Simulation summary

Compound & Symmetry & Method & net magnetization [μ_B/atom] \\
\hline
monoclinic Fe4B3 & C2/c, #15 & DFT-PBE & 0.96 \\